DFT results

With r2SCAN meta-GGA, we obtain for the (01-1) face of Cu2O4W [P-1, #2] (outermost layer a half layer of Cu, subsurface O) an outward relaxation of surface Cu atoms relative to the slab center of -0.66 Å.

Calculations on a N_C center in 8H-silicon carbide (Wyckoff site 2b, x = 1/3, y = 2/3, z = 0.84) with HSE06 hybrid DFT (remark: further charges may be stable) yield a charge-state transition level (0/+) referenced to the VBM of 2.60 eV and a charge-state transition level (0/+) under the CBM of 0.05 eV. In the lab, SiC (6H, P63mc) shows a defect level below the conduction band of 125 meV (for N, donor) and a defect level below the conduction band of 85 meV, or 0.085 eV (for N, donor, approximate).

With r2SCAN with HSE06 band edges, we obtain for interstitial Li in MgCN2 [P63/mmc] (remark: further charges may be stable) a charge-state transition level (0/+) referenced to the VBM of 3.62 eV and a charge-state transition level (0/+) under the CBM of 1.35 eV.

Calculations on Al on Ti's site in Ba2Ti4O9F2 [C2/m] (site 4i at 0.17 0 0.23) with DD-RSH-CAM yield a charge-state transition level (−/0) referenced to the VBM of 2.16 eV and a charge-state transition level (−/0) under the CBM of 3.26 eV.